DFT results

## MoS2, sheet
PBE results
electron work function: 5.09 eV

## TiSTe, nanosheet, +3% uniaxial strain along the shortest lattice vector
r2SCAN+SOC results
remark: doubtful
electron work function: 5.02 eV

## W₃NbSe₈, nanosheet, in the unit cell of NbW₃S₈
PBEsol results
electron work function: 5.29 eV

## Fe₂PCl, nanosheet
PBEsol results
remark: doubtful: the cell's symmetry or starting geometry may have kept it from a lower structure
electron work function: 5.43 eV

## ReWS2Se2, sheet
PBEsol results
remark: doubtful
electron work function: 4.64 eV

## GeBi2S4, sheet, on the lattice of GeBi2Se4
r2SCAN results
remark: doubtful
electron work function: 6.38 eV

## WSe₂, nanosheet
r2SCAN results
electron work function: 5.20 eV

## SnZrTe₄, nanosheet
r2SCAN+D3(BJ) results
electron work function: 5.45 eV